Simulation summary

RPBE on r²SCAN+rVV10 geometries run on zero-bias MIM junction of FE ZrO₂(001) (Pca2_1) with Mo(110) on both sides, 8 cation planes thick, bcc Mo strained to fit the film, abrupt single-domain model, polarization counted from cubic fluorite, with 1/2 O added and 1/2 H added for each outermost cation at its top interface (remark: not checked against measurements; such voltages were far off in lab checks, mostly with the wrong sign) finished: built-in voltage (top electron barrier minus bottom, at zero displacement field) = -0.10 V